First-principles data

AlIn2NP2(11-20) (No. 156), film thickness 7.7 Å
functional: PBE+D3(BJ)
remark: doubtful: it includes the strain energy of another functional's geometry
E_surf: 0.86 J m-2

GaAlP2 (R3m), (11-20) surface, 7.8 Å film
functional: LAK
remark: doubtful: it includes the strain energy of another functional's geometry
E_surf: 1.00 J m-2

HfNiSi2 (Pmn21), (100) surface, 3.8 Å film
functional: WC
remark: doubtful: it includes the strain energy of another functional's geometry
E_surf: 1.79 J m-2

AlCuTi2(110) (No. 47), film thickness 6.9 Å
functional: rev-vdW-DF2
E_surf: 1.94 J m-2

Pb3S2Se (I4/mmm), (110) surface, 9.0 Å film
functional: PET-OMat-S (machine-learned potential)
E_surf: 0.22 J m-2

CuAu-type BiNa(110), film thickness 12.0 Å
functional: PBE
E_surf: 0.33 J m-2

MoHfN2O2(110) (No. 12), film thickness 3.7 Å
functional: PBEsol
remark: doubtful: the cells may differ in a second way, such as a distortion that only some of them made, so their differences needn't come from the stated change
E_surf: 0.66 J m-2

rock-salt NbC(001) (No. 225), film thickness 4.5 Å
functional: RPBE
remark: doubtful: it includes the strain energy of another functional's geometry
E_surf: 1.34 J m-2
experiment: NbC (Fm-3m): mean surface energy 2.35 J/m²

WSiGe(010) (No. 65), film thickness 4.0 Å
functional: r²SCAN
remark: doubtful: it includes the strain energy of another functional's geometry
E_surf: 1.98 J m-2

Ga2AlP2As (Cm), (010) surface, 3.9 Å film
functional: PET-MAD-S 1.6 (machine-learned potential)
E_surf: 0.69 J m-2

Al2RhRu(110) (No. 123), film thickness 8.4 Å
functional: PET-OMat-S (machine-learned potential)
E_surf: 2.05 J m-2

ordered W0.5Mo0.5(001) (No. 74), film thickness 13.3 Å
functional: LDA
remark: doubtful: it includes the strain energy of another functional's geometry
E_surf: 3.41 J m-2

Nb2Se3(010) (No. 11), film thickness 6.9 Å
functional: PBE
E_surf: 0.73 J m-2

MgO2 (R-3m), (11-20) surface, 6.3 Å film
functional: MACE-MPA-0 (machine-learned potential)
E_surf: 1.34 J m-2

SrCu2Sb2 (P4/nmm), (100) surface, 6.8 Å film
functional: PET-OMAD-S (machine-learned potential)
E_surf: 0.61 J m-2

Al2GaIn2Sb5(100) (No. 44), film thickness 9.1 Å
functional: LDA
remark: doubtful: it includes the strain energy of another functional's geometry
E_surf: 0.59 J m-2

RbBr(110) (No. 221), film thickness 5.6 Å
functional: LDA
E_surf: 0.23 J m-2

B2 NiAl(110) (No. 221), film thickness 22.5 Å
functional: EAM (force field)
E_surf: 1.89 J m-2

NiPtSi(11-20) (No. 156), film thickness 7.8 Å
functional: RPBE
remark: doubtful: it includes the strain energy of another functional's geometry
E_surf: 1.63 J m-2

Ni3CoSi2(010) (No. 11), film thickness 3.7 Å
functional: LDA
E_surf: 2.66 J m-2

WSiC2 (P3m1), (11-20) surface, 9.3 Å film
functional: PBEsol
remark: doubtful: it includes the strain energy of another functional's geometry
E_surf: 2.24 J m-2

GaInAsBi (P3m1), (11-20) surface, 6.5 Å film
functional: PET-OMat-S (machine-learned potential)
E_surf: 0.32 J m-2

SnPb2Se3(100) (No. 139), film thickness 8.6 Å
functional: PBEsol
E_surf: 0.30 J m-2

Sb2Te3(010) (No. 71), film thickness 12.5 Å
functional: PET-OMat-S (machine-learned potential)
E_surf: 0.14 J m-2